Simulation summary

Crystal; System; Theory; CN_eff(Hf); Average bond distance of Hf to its bonded neighbors [Å]; CN_eff(O); Average bond distance of O to its bonded neighbors [Å]
polar o-phase of HfO2 (Pca2₁); (011) thin film under +1% biaxial strain; r2SCAN+rVV10; 6.7; 2.137; 3.4; 2.136